Calculated properties

Compound & Case & Method & Remark & Log10 of the rate constant of the reaction from the adsorbed state in s⁻¹ (250 °C) \\
\hline
OH-terminated amorphous HfO2 (6.7 OH nm⁻²) & reaction [C4H9S]* + ZrCl4 → Cl* + [C4H9S]ZrCl3 at a full inhibitor layer of butanethiol (bound by BuSH + OH* → C4H9S* + H2O; 3.3 per nm²), less one molecule per cell,, at a gas pressure of 10 Pa, in a 1.19 nm² simulation cell & transition-state theory on optB88-vdW//r2SCAN+rVV10 & not checked against measurements; from a constrained structure, not a true saddle; one patch of a glass that a learned potential made; with estimated vibrations & 6.8 \\